## La$_4$Zn$_3$Ga in R-3m
DFT-r2SCAN results
lattice constant a: 5.312 Å
lattice constant c: 26.06 Å
density: 6.426 g/cm³
mean distance to the nearest neighbour: 3.235 Å
mean distance from La to its 8 nearest neighbours: 3.255 Å

## GdFeO3-type YVO$_3$(100) slab, d$_{slab}$ = 5.6 Å
DFT-PBEsol results
net moment: 0.40 μB/atom